- monoclinic Li4Sr3SnSiN6 [Cm]: MS0 electron effective mass 0.38 m0